Computed values

wolframite-type manganese molybdate / r2SCAN+U+rVV10 / lowest optical vibration 105 cm⁻¹